According to RPBE ΔSCF on r2SCAN+rVV10 geometries, a C atom (in C4H10AlO; bonded to H, O and 2 C) of the adsorbed product of the step AlMe2(OiPr) → AlMe(OiPr)* + Me* on bare Pt(111) (coverage 0.94 per nm²) (remark: not checked against measurements; the program warned about the relaxation's electronic state; the product may have lower forms) has a core-level C 1s binding-energy shift (relative to C bonded to H, O and 2 C in gaseous AlMe2(OiPr), after adding the adsorbate-free surface's work function) of -0.82 eV.
According to HSE06, an In–Ca defect pair (In(Ga)–Ca(Ga)) in wurtzite gallium nitride (charge +1, spin 1, about Cs symmetry, nucleus: In with 4 N at 2.08 to 2.12 Å, part of the defect, 4.83 Å from the atom with the most spin) (remark: the isotropic part lacks core polarization) has a ¹¹⁵In isotropic hyperfine constant of -3.68 MHz and an axial hyperfine parameter b for indium-115 (with A∥ = a + 2b) of 0.23 MHz.
According to r2SCAN, C_i near SiO2/4H-SiC on the polar (0001) and (0001̄) faces (model 3) (4.8 Å into the amorphous SiO2 from interface 1, the Si face, (0001), of 4H-SiC against SiO2, bonded to 1 O + 1 Si at charge +2, bonded to 1 O + 2 Si at charge -2, Fermi level at the VBM of 4H-SiC, against graphite) (remark: one site in one model; includes a wider rearrangement of the stack; its depth differs with its charge; not checked against measurements) has a formation energy for a defect charge of +1 of 4.53 eV and a formation energy for a defect charge of -1 of 7.03 eV.
According to r2SCAN, a Zn atom (bonded to 4 O; to 5 O without the defect; 2.22 Å from the defect) at an O vacancy (charge 0; the missing O was bonded to 2 In and 1 Zn; nearest metals In at 1.2 Å, In at 2.1 Å, Zn at 2.2 Å, Zn at 3.1 Å and In at 3.4 Å) in amorphous In-Zn oxide (In:Zn = 5:1) (remark: not checked against measurements; a learned potential made the glass; with the core hole its sign may differ) has an initial-state ΔBE(Zn 1s) vs. the Zn mean in the defect-free film of 0.84 eV and a ΔE_B(Zn 1s, initial state) with respect to the same site in the defect-free cell of 1.01 eV.
At the HSE06 level, Ni incorporated on the La sublattice (Ni(La)) in hexagonal lanthanum oxide (charge +1, spin 2, about Cs symmetry, nucleus: La with 7 O at 2.35 to 2.79 Å, 3.93 Å from the atom with the most spin, mean of 2 alike) (remark: a lower, rearranged state exists) shows a ∫(ρ↑ − ρ↓) dV over the atom's Voronoi cell of 0.004 electrons, a spin-up minus spin-down p occupation in the atom's PAW sphere of 0.001 electrons, a d-projected spin magnetization within the atom's PAW sphere of 0.001 electrons and an atomic f spin population ρ_f (PAW sphere) of 0.001 electrons.
At the HSE06 on r2SCAN geometries level, an O atom (bonded to 1 In, 1 Ga and 1 Zn; 2.70 Å from the defect) at an O vacancy holding two H (charge 0; as two H on metals; the missing O was bonded to 1 In, 1 Ga and 2 Zn; nearest metals Ga at 1.8 Å, Zn at 2.1 Å, In at 2.4 Å, Zn at 2.6 Å and Ga at 3.3 Å) in amorphous indium gallium zinc oxide with an atomic ratio of In:Ga:Zn = 1:1:4 (remark: such values missed their lab check; a learned potential made the glass) shows a ¹⁷O quadrupole coupling C_Q (eQV_zz/h) of 4.34 MHz.
At the PBE0-D3(BJ)/SMD//B3LYP-D4 level, H3PO4 attack on a SiF3-OSiH3 cluster representing SiO2 with Si–O bond rupture in aqueous medium (no added explicit waters, c(etchant) = 1 mol dm⁻³, via an associative pathway) (remark: this method missed its lab check) shows a largest free energy barrier at 25 °C measured from the reactants or any preceding minimum of 57.3 kJ/mol and a log10(k_Eyring/s⁻¹) per bond at 25 °C with 1 mol/L etchant of 2.8.
At the optB86b-vdW on r2SCAN geometries level, La impurity in Ag (silver) (Fm-3m) (remark: the same calculation in r2SCAN missed its lab check on differences between solutes) shows an activation energy for vacancy-mediated diffusion at equilibrium, referenced to the most stable site of 1.18 eV.
At the HSE06 level, Mo incorporated on the Al sublattice (Mo(Al)) in wurtzite aluminum nitride (charge +2, spin 1/2, about Cs symmetry, nucleus: N with 1 Mo at 1.88 Å and 3 Al at 1.95 to 2.01 Å, 1.88 Å from the atom with the most spin) shows an isotropic hyperfine parameter A_iso of ¹⁴N of -2.55 MHz, a ¹⁴N anisotropic hyperfine constant b (A∥ = a + 2b) of 1.70 MHz, an e²Qq/h (¹⁴N) of 0.52 MHz, an asymmetry parameter η of 0.83, a ∫(ρ↑ − ρ↓) dV over the atom's Voronoi cell of 0.017 electrons and a net s-electron spin within the atom's projector augmented-wave sphere of -0.001 electrons.
At the DD-RSH-CAM level, Bi incorporated on the Ti sublattice (Bi(Ti)) in Pb2ZrTiO6 (PZT 50/50) (R3m) shows a r_min(Bi–O), charge state q = +1 of 2.03 Å, an off-centre displacement of the Bi atom at charge +1 of 0.11 Å, a r_min(Bi–O), charge state q = -1 of 2.22 Å and an off-centre displacement of the Bi atom at charge -1 of 0.02 Å.
According to r2SCAN+rVV10, the etch step F2(g) → F (on a further Br) + F (on the site's neighbour Br), with the surface's Si-Br parted (the first reaction of F2 near the Si-Si back bond of (*Si)2SiBr2; once the site has reacted with 1 Br2) on bromine-passivated Si(100)-2×1 surface with one bromine atom on each dimer atom (in-plane cell area of 1.18 nm²) (remark: includes the strain of a crowded layer; one ligand starts as a bridge to another atom) has an out-of-plane dipole change per cell with the reaction products still adsorbed (relative to the surface before reaction, positive outwards) of -0.74 e Å.
According to HSE06, a Zr–Cl defect pair (Zr(Al)–Cl(O)) in α-alumina (charge +1, spin 1/2, about C1 symmetry, nucleus: O with 3 Al at 1.80 to 1.96 Å and 1 Zr at 2.02 Å, 2.02 Å from the atom with the most spin) has a ¹⁷O principal hyperfine coupling constant (smallest in magnitude) of 6.38 MHz, a ¹⁷O HFC principal value A_ii (second largest in magnitude) of 6.49 MHz, a principal component of A(¹⁷O) with the largest absolute value of -12.0 MHz and a core-polarization contribution to the ¹⁷O isotropic hyperfine coupling constant of 3.25 MHz.
According to PBE0-D3(BJ)//ωB97X-D3(BJ), Al(CH3)2Cl + CH3CH(CH3)OH → Al(CH3CH(CH3)O)(CH3)Cl + CH4 (protonolysis, gas phase) has an enthalpy change from reactants to products at 298 K of -134.6 kJ/mol.
According to r2SCAN, an O atom (of a hydroxyl; neighbours In at 2.21 Å (which has 6 O), In at 2.24 Å (5 O), In at 2.37 Å (6 O); H at 0.992 Å; 0.99 Å from the defect) at interstitial H (charge +1; as a hydroxyl; nearest metals Ga at 2.5 Å, In at 2.6 Å, In at 2.6 Å, In at 2.9 Å and In at 3.1 Å) in amorphous indium gallium zinc oxide with an atomic ratio of In:Ga:Zn = 5:1:3 (remark: not checked against measurements; a learned potential made the glass; without the cell's charged background, about 0.2 eV higher per unit of positive charge; with the core hole its sign may differ) has an initial-state ΔBE(O 1s) vs. the O mean in the defect-free film of 0.87 eV and a ΔE_B(O 1s, initial state) with respect to the same site in the defect-free cell of 1.35 eV.
According to r2SCAN+rVV10, an O atom (bonded to C, and to Zn of the surface; accepting an H bond from O) of intact adsorbed CO on hydroxylated wurtzite ZnO(0001) surface with 5.6 OH per nm² in bridge sites (0.92 nm⁻² coverage) (remark: the slab has an unscreened polarization field; a bond of the surface opens) has a bond distance R(O–C) of 1.26 Å, a distance from adsorbate O to the bonded surface Zn atom of 2.07 Å, a H···A distance as acceptor A in O–H···A of 2.06 Å and a height h above the top non-H atom of the adsorbate-free slab of 0.6 Å.
According to r2SCAN, ScN (scandium nitride) (Fm-3m) (under (001)[110] shear, all other stress components relaxed) (remark: not checked against measurements; approximate; only a few wavevectors were tested) has a soft-phonon-limited theoretical strength (true stress) of 27.2 GPa and an engineering shear strain at the onset of instability of 18.6 %.
At the r2SCAN + T-matrix and Boltzmann transport level, P incorporated on the Zn sublattice (P(Zn)) in ZnTe (zinc telluride) (F-43m) (q = +1, no scattering by free electrons or holes) (remark: this method missed its lab check on dopants that give free carriers; the defect's scattering is probably a little low) shows a lattice thermal conductivity κ_L (300 K, 1e17 defects/cm³) of 18.0 W/(m K), a lattice component of the thermal conductivity at 300 K with 1 × 10¹⁸ defects per cm³ of 17.1 W/(m K), a κ_ph (T = 300 K, n_def = 1 × 10¹⁹ cm⁻³) of 13.3 W/(m K), a κ_L at 300 K with 1 × 10²⁰ defects/cm³ of 7.41 W/(m K) and a lattice thermal conductivity at 300 K for a defect concentration of 1 × 10²¹ cm⁻³ of 2.73 W/(m K).
At the harmonic transition-state theory on RPBE//rev-vdW-DF2 level, Al(CH3)2Cl* dissociation to Al(CH3)Cl* and CH3* on the Al-terminated Al3Ti(110) surface at a precoverage of 6.4 I nm⁻² (A = 1.4 nm²) (remark: the surface itself rearranges; the layer rearranges into a lower form than its reference; an adsorbed state may be short-lived; the layer has a lower arrangement that the search missed; the barrier may be too high, as the path starts above the reactants' lowest state; counts from the reactant's rearranged layer; the top may be too high, as its layer is in a higher form than the reactant's; DFT didn't follow the whole path; may be too fast, as any rise to the separated fragments isn't counted; the reactant is unbound in this method, so this means little) shows a log10 of the rate constant of the forward reaction in s⁻¹ at 200 °C of -17.1, a log10 of the rate constant of the forward reaction in s⁻¹ at 300 °C of -12.2 and a log10 of the rate constant of the forward reaction in s⁻¹ at 400 °C of -8.7.
At the LAK on r2SCAN geometries level, a Ga atom (bonded to 4 O at 1.77 to 1.94 Å) in amorphous ternary oxide containing indium and gallium in a mole ratio of 1 to 2 (undefected host, quenched structure no. 4) (remark: such values missed their lab check; a learned potential made the glass) shows a ⁷¹Ga quadrupolar coupling constant C_Q of 22.4 MHz.
According to HSE06, O on As's site next to a vacancy of Al in zinc-blende AlAs (F-43m) (in its lowest form at each charge) (remark: the spin is unsure; not checked against measurements) has an algebraically smallest eigenvalue of P_ij, the elastic dipole tensor, in the 0 charge state (positive if the crystal expands) of -20.5 eV, an intermediate principal elastic dipole component, charge 0 (sign convention: positive = expansive) of -20.5 eV and a highest principal component of the elastic dipole tensor, P_max (charge state 0, positive for expansion of the host) of -3.1 eV.
At the ωB97M-V/SMD//B3LYP-D4 level, the aqueous oxidation of the Si-Si bond of Si(OH)-Si at a corner of a ten-atom cage cut from silicon and capped with H, as on a (111) face (a cluster model of silicon) by peracetic acid with HF (1 mol dm⁻³ preassociated etchant, 3 further water molecules treated explicitly, oxidation in more than one elementary step) (remark: this method missed its lab check) shows a largest free energy barrier at 25 °C measured from the reactants or any preceding minimum of 88.1 kJ/mol and a decadic logarithm of the Eyring–Polanyi rate per bond in s⁻¹ at 25 °C with the pre-formed etchant complex at 1 mol dm⁻³ of -2.6.
At the optB88-vdW//rev-vdW-DF2 level, adsorbed CH3 on Ru(0001) with preadsorbed F at 11.8 atoms/nm² (A = 1.02 nm²) (remark: the same calculation in rev-vdW-DF2 missed its lab check on clean surfaces) shows a binding energy to the surface (negative if bound) of -1.66 eV and a ΔE_ads relative to the clean surface (positive = weaker adsorption) of 0.68 eV.
According to HSE06, a H–vacancy defect pair (H(i)–V(N)) in beta-silicon nitride (N site with 3 Si ligands, mean bond length 1.73 Å, net spin moment 0 μB when the charge is +2 and 1 μB when it is +1) (remark: one charge is never the lowest (negative U); such energies were too low in their lab check) has a vertical emission energy for recombination of a conduction band electron with the defect in charge state +2 of 2.31 eV, a vertical optical ionization energy, electron to the conduction band, initial charge state +1 of 5.04 eV, a vertical emission energy for radiative hole capture at charge state +1 of 0.73 eV and a vertical valence-band-to-defect transition energy, initial charge +2 of 3.46 eV.
At the RPBE on r2SCAN+rVV10 geometries level, polar o-phase (Pca21) Hf0.5Zr0.5O2(001) with RuAl(110) top and bottom contacts shorted together (8 cation planes thick, ordered alloy, CsCl-type RuAl strained to fit the film, abrupt single-domain model, polarization counted from cubic fluorite, with 1/2 N added for each outermost cation at its top interface, at the top electrode) (remark: the same calculation in r2SCAN+rVV10 missed its lab check; includes any change in the interface's bonding) shows a switching-induced shift of the electron injection barrier (P away from minus toward the electrode) of 0.32 eV.
At the LAK on r2SCAN geometries level, a Zn atom (bonded to 4 O; 3.25 Å from the defect) at an O vacancy holding two H (charge 0; as two H on metals; the missing O was bonded to 3 In and 1 Ga; nearest metals Ga at 1.9 Å, In at 2.3 Å, In at 2.4 Å, In at 2.8 Å and Zn at 3.3 Å) in low-density amorphous InGaZnO4 (5.53 g/cm³) (remark: such values missed their lab check; a learned potential made the glass; includes a lasting rearrangement of the glass) shows an electric quadrupole interaction constant C_Q(⁶⁷Zn) of 23.5 MHz.
According to rev-vdW-DF2, the band of the rock of CH3 bonded to Si (mixed with the rock of CH3 bonded to Mo and Si; the lower in wavenumber of 2 such; one mode per cell) at the reacting site after the step SiHMe3 → SiMe3* + H* on bare Mo(110) (1.1 nm² cell) (remark: not checked against measurements; the product may have lower forms) has an infrared intensity I_⊥ (per cell, field perpendicular to the surface plane) of 0.4 km/mol.
At the HISS level, Ge_3≡Ge• plus NH2 near the Ge(001) interface with Al2O3 (0.5 Å deep in Ge, interface 2, bottom Ge(001)/Al2O3 interface) (remark: one site in one model; shallow levels aren't counted; a lower structure may be missing; its depth differs with its charge) shows a Fermi-level-independent charge state within the band gap of Ge of 0.00 e.
According to rev-vdW-DF2, the band of the symmetric Ru-C stretch of CH bonded to two C and Ru (one mode per cell) at the reacting site after the step Ru(EtCp)2 → C14H17Ru* + H* (Ru(EtCp)2 dissociates at a C-H bond of an ethyl's CH3) on bare Ir(111) surface (simulation cell of 1.0 nm²) (remark: the product may have lower forms) has a mean bond distance of the stretching bonds of 2.186 Å.
According to HSE06, a H–P defect pair (H(i)–P(Si)) in alpha-quartz silica (P3_221) (total magnetic moment 0 μB for q = +2 and 1 μB for q = +1) (remark: it has rearranged away from the named sites; one charge is never the lowest (negative U); the pair isn't bound at some charges; such values missed their lab check) has a reorganisation energy λ for q = +2, starting at the q = +1 equilibrium geometry of 4.66 eV.
According to r2SCAN-D4//ωB97X-D3(BJ), the precursor complex in the gas-phase ligand metathesis of AlHCl2 with BH3 giving AlH2Cl and BH2Cl (multiplicity = 1) (remark: not checked against measurements) has an enthalpy at 298 K with respect to the infinitely separated reactants of -167.3 kJ/mol.
At the r2SCAN+rVV10//rev-vdW-DF2 level, dissociation of adsorbed SiH2I2 into SiH2I* and I* on Si-terminated CoSi2(111) bearing 0.7 ⁱPr-DAD per nm² (1.49 nm² cell, iPr-dad: 1,4-diisopropyl-1,4-diazabutadiene) (remark: the same calculation in rev-vdW-DF2 missed its lab check on clean surfaces' barriers; DFT didn't follow the whole path; the clean surface's cell may differ in width) shows a difference in gas-referenced transition-state energy between the covered and clean surfaces (covered − clean) of 0.36 eV.
According to RPBE on rescaled r2SCAN geometries, a free-standing 0.37 nm thick (10-10) film of TaSi2 (P6222) (5 atomic layers, both faces Si-terminated and cut 0.66 Å above the next Si layer) has a g(E_F), electronic density of states per atom at the Fermi level of 0.444 states/(eV atom).